[rev-vdW-DF2//r2SCAN+rVV10] CF2 on F-terminated Si(111), all top-layer Si dangling bonds capped by F, adsorbed as the whole molecule, 0.87 per square nanometre (remark: not checked against measurements; an idealized termination; at best metastable, as a reacted form is lower in r2SCAN+rVV10): E_slab+ads − E_slab − E_ads,free = -0.13 eV
[optB88-vdW//rev-vdW-DF2] CH3OH adsorbed on Mo(110) precovered with 5.3 Cl per nm², 1.12 nm² cell (remark: the same calculation in rev-vdW-DF2 missed its lab check on clean surfaces): chemisorption or physisorption energy (negative if bound) = -0.75 eV, ΔΔE_ads vs. clean surface (positive = weaker binding) = 0.12 eV
[r2SCAN+rVV10//rev-vdW-DF2] CH3OH adsorbed on Ru(0001) precovered with 1.9 (MeCp) per nm², 1.59 nm² cell (remark: the same calculation in rev-vdW-DF2 missed its lab check on clean surfaces): chemisorption or physisorption energy (negative if bound) = -0.71 eV
[optB88-vdW//rev-vdW-DF2] Ni(Me-amd)2 adsorbed on Al/Ni-terminated NiAl(110) precovered with 7.3 CH3 per nm², 1.64 nm² cell, Me-amd: N,N'-dimethylacetamidinate (remark: the same calculation in rev-vdW-DF2 missed its lab check on clean surfaces; the surface itself rearranges; a bond is so stretched that an adsorbate may be little more than its pieces; the layer rearranges into a higher form than its reference, and a lower one may exist): chemisorption or physisorption energy (negative if bound) = -1.29 eV, ΔΔE_ads vs. clean surface (positive = weaker binding) = 2.21 eV
[optB88-vdW//rev-vdW-DF2] Al(CH3)3* on Rh(100) (remark: the same calculation in rev-vdW-DF2 missed its lab check): chemisorption or physisorption energy (negative if bound) = -2.20 eV, formation energy referenced to solid Al and gas-phase CH4 and H2 = -0.38 eV
[optB88-vdW//rev-vdW-DF2] H2 adsorbate on Ir(111) with a preadsorbed Me-amd density of 2.5 nm⁻², 1.61 nm² cell, Me-amd: N,N'-dimethylacetamidinate (remark: the same calculation in rev-vdW-DF2 missed its lab check on clean surfaces): chemisorption or physisorption energy (negative if bound) = -0.13 eV
[r2SCAN+rVV10//rev-vdW-DF2] Al(CH3)2Cl on the Al-terminated (110) surface of Al3Ta precovered with 5.7 I/nm², slab cell with a surface area of 1.4 nm² (remark: the same calculation in rev-vdW-DF2 missed its lab check on clean surfaces): chemisorption or physisorption energy (negative if bound) = -1.07 eV
[RPBE-D3//r2SCAN+rVV10] Sn(NMe2)4 adsorbed on fluorinated bixbyite In2O3(111), with 3.4 bridging F per nm², adsorbed as the whole molecule, 0.56 per square nanometre (remark: not checked against measurements; a bond of the surface opens): E_slab+ads − E_slab − E_ads,free = -2.10 eV
[ωB97M-V//r2SCAN+rVV10] MoO2Cl2 on zinc-blende ZnS(110) covered by one H2S per top-layer Zn, one third dissociated to SH + H, adsorbed as the whole molecule, 0.82 per square nanometre (remark: not checked against measurements): E_slab+ads − E_slab − E_ads,free = -0.88 eV
[rev-vdW-DF2//r2SCAN+rVV10] MoF6 on hydroxylated β-Ga2O3(010) carrying 5.8 on-top and 5.8 bridging OH groups per square nanometre, adsorbed as the whole molecule, 0.73 per square nanometre (remark: not checked against measurements; at best metastable, as a reacted form is lower in r2SCAN+rVV10; a bond of the surface opens): E_slab+ads − E_slab − E_ads,free = -0.83 eV
[RPBE//rev-vdW-DF2] SiH2Cl2 adsorbed on Si-terminated CoSi2(111) precovered with 3.4 ethylcyclopentadienyl (EtCp) per nm², slab cell with a surface area of 1.49 nm² (remark: the same calculation in rev-vdW-DF2 missed its lab check on clean surfaces; the layer has a lower arrangement that the search missed): chemisorption or physisorption energy (negative if bound) = 0.25 eV
[ωB97M-V//r2SCAN+rVV10] XeF2 on the fluorinated (111) surface of bixbyite Y2O3 carrying 3.1 bridging F atoms per nm², adsorbed as the whole molecule, 0.52 per square nanometre (remark: not checked against measurements; at best metastable, as a reacted form is lower in r2SCAN+rVV10): E_slab+ads − E_slab − E_ads,free = -0.78 eV
[RPBE//rev-vdW-DF2] HF adsorbed on the F-precovered Si-terminated C54-TiSi2(111) surface (15.4 F/nm²), slab cell with a surface area of 1.36 nm² (remark: the same calculation in rev-vdW-DF2 missed its lab check on clean surfaces; the surface itself rearranges; the layer rearranges into a lower form than its reference; the layer has a lower arrangement that the search missed; may include a further rebuilding of the surface): chemisorption or physisorption energy (negative if bound) = -0.07 eV, ΔΔE_ads vs. clean surface (positive = weaker binding) = -0.02 eV
[HSE06-D3//r2SCAN+rVV10] fluorinated α-Al2O3(0001) (5.1 nm⁻² terminal F, 5.1 nm⁻² bridging F) with adsorbed O3, adsorbed as the whole molecule, 0.73 per square nanometre (remark: not checked against measurements): E_slab+ads − E_slab − E_ads,free = -0.45 eV
[RPBE-D3//r2SCAN+rVV10] Zr(NEtMe)4 adsorbed on bare GaN(10-10), adsorbed as the whole molecule, 0.55 per square nanometre (remark: not checked against measurements; partly dissociated, with a bond stretched by over 18%): E_slab+ads − E_slab − E_ads,free = -4.17 eV
[RPBE-D3//r2SCAN+rVV10] H2/In0.5Ga0.5As(110), clean surface, adsorbed as the whole molecule, 0.69 per square nanometre (remark: the same calculation in r2SCAN+rVV10 missed its lab check; the alloy is an ordered stand-in): E_slab+ads − E_slab − E_ads,free = -0.07 eV
[HSE06-D3//r2SCAN+rVV10] Zr(NMe2)4 adsorbed on bare wurtzite ZnO(10-10), coverage 0.54 per nm², intact (remark: not checked against measurements): E_slab+ads − E_slab − E_ads,free = -3.99 eV
[optB88-vdW//rev-vdW-DF2] Si2Cl6 on the Si-terminated (10-12) surface of NbSi2 precovered with 7.8 Cl/nm², slab cell with a surface area of 1.53 nm² (remark: the same calculation in rev-vdW-DF2 missed its lab check on clean surfaces; the surface itself rearranges; the layer rearranges into a lower form than its reference): chemisorption or physisorption energy (negative if bound) = -0.63 eV, ΔΔE_ads vs. clean surface (positive = weaker binding) = 0.04 eV
[r2SCAN+rVV10 in VASP] SiMe3Cl adsorbed on fluorinated anatase TiO2(001), with 4.7 terminal F per nm², adsorbed as the whole molecule, 0.78 per square nanometre (remark: not checked against measurements; the real surface's reconstruction is left out; at best metastable, as a reacted form is lower in r2SCAN+rVV10): E_slab+ads − E_slab − E_ads,free = -0.56 eV
[HSE06-D3//r2SCAN+rVV10] HCOOH on the chlorinated (-111) surface of monoclinic HfO2, carrying 2.3 terminal and 6.9 bridging Cl per nm², adsorbed as the whole molecule, 0.76 per square nanometre (remark: not checked against measurements): E_slab+ads − E_slab − E_ads,free = -0.46 eV
[rev-vdW-DF2] IrCl(CO)3(ads) on (Al,Ir)-terminated IrAl(110) with H preadsorbed at 7.8 nm⁻², slab cell with a surface area of 1.02 nm² (remark: this method missed its lab check on clean surfaces; a bond is so stretched that an adsorbate may be little more than its pieces; an adsorbed state may be short-lived): chemisorption or physisorption energy (negative if bound) = -3.08 eV
[r2SCAN+rVV10] O3 adsorbed on hydroxylated monoclinic ZrO2(001), with 7.5 bridging OH per nm², coverage 0.93 per nm², intact (remark: not checked against measurements): E_slab+ads − E_slab − E_ads,free = -0.64 eV
[r2SCAN+rVV10] GaEt3 adsorbed on W(110), with half a layer of O in threefold hollows (2×1), adsorbed as the whole molecule, 0.88 per square nanometre (remark: not checked against measurements): E_slab+ads − E_slab − E_ads,free = -1.17 eV
[RPBE//rev-vdW-DF2] SiH2I2 on Si-terminated Mo3Si(110) with a preadsorbed CO density of 3.0 × 10¹⁴ cm⁻², slab cell with a surface area of 1.35 nm² (remark: the same calculation in rev-vdW-DF2 missed its lab check on clean surfaces; it may split as it lands): chemisorption or physisorption energy (negative if bound) = -0.79 eV
[RPBE//rev-vdW-DF2] Pt(CH2CHCH2)2 adsorbed on Si-terminated PtSi(011) (axes b < a < c) precovered with 3.8 CH2CHCH2 per nm², 1.58 nm² cell (remark: the same calculation in rev-vdW-DF2 missed its lab check on clean surfaces; the layer rearranges into a higher form than its reference, and a lower one may exist): chemisorption or physisorption energy (negative if bound) = -0.55 eV, ΔΔE_ads vs. clean surface (positive = weaker binding) = 1.86 eV
[rev-vdW-DF2//r2SCAN+rVV10] SiMe4 adsorbed on 4H-SiC(0001), with one H on each top Si atom, coverage 1.02 per nm², intact (remark: not checked against measurements): E_slab+ads − E_slab − E_ads,free = -0.27 eV
[RPBE//rev-vdW-DF2] Al(CH3CH(CH2)CH3)3 adsorbed on Al-terminated RuAl(100) precovered with 1.2 chd per nm², 1.61 nm² cell, chd: 1,3-cyclohexadiene (remark: the same calculation in rev-vdW-DF2 missed its lab check on clean surfaces): chemisorption or physisorption energy (negative if bound) = 0.62 eV
[RPBE//rev-vdW-DF2] HCl adsorbed on the O-precovered (7.2 nm⁻²), Si-terminated (112) surface of tetragonal WSi2, slab cell with a surface area of 1.24 nm² (remark: the same calculation in rev-vdW-DF2 missed its lab check on clean surfaces; the surface itself rearranges; the layer rearranges into a lower form than its reference; the layer has a lower arrangement that the search missed; the search may have missed a lower arrangement of the layer; may include a further rebuilding of the surface): chemisorption or physisorption energy (negative if bound) = 0.09 eV, ΔΔE_ads vs. clean surface (positive = weaker binding) = 0.07 eV
[optB88-vdW//rev-vdW-DF2] SiH3N(CH3)2 adsorbed on the Ni/Si-terminated (111) surface of NiSi precovered with 1.3 iPr-amd per nm², 1.54 nm² cell, iPr-amd: N,N'-diisopropylacetamidinate (remark: the same calculation in rev-vdW-DF2 missed its lab check on clean surfaces; an adsorbed state may be short-lived): chemisorption or physisorption energy (negative if bound) = -0.70 eV
[rev-vdW-DF2] Al(N(CH3)2)3 adsorbed on a (10-11)-oriented, aluminum-terminated Ni2Al3 substrate (remark: this method missed its lab check): chemisorption or physisorption energy (negative if bound) = -3.16 eV, E_form using solid Al and CH4, NH3 and H2 gases as references = 1.81 eV
[optB88-vdW//rev-vdW-DF2] AlH(CH3)2 adsorbed on Al/Rh-terminated RhAl(110) precovered with 3.0 CH2CHCH2 per nm², 1.01 nm² cell (remark: the same calculation in rev-vdW-DF2 missed its lab check on clean surfaces): chemisorption or physisorption energy (negative if bound) = -2.35 eV
[rev-vdW-DF2] CH3CHCH2 at Ni-terminated Ni2Si(100) (δ phase, b < a < c axis convention) precovered by 13.4 Si per nm², slab cell with a surface area of 1.05 nm² (remark: this method missed its lab check on clean surfaces; the surface itself rearranges): chemisorption or physisorption energy (negative if bound) = -1.77 eV, ΔΔE_ads vs. clean surface (positive = weaker binding) = -0.39 eV